First-principles data

With PET-OMat-S (machine-learned potential), we obtain for a Sb dopant on a Zn site in ordered Mg0.8Zn0.2O (R-3m, rhombohedral) (1 of 4 replaced) a ΔE_sub of 4.28 eV.

With GGA-PBEsol, we obtain for a (11-20)-oriented RbSbF6 surface (R-3, rhombohedral) (15.5-Å-thick slab) an E_vac − E_VBM of 9.69 eV.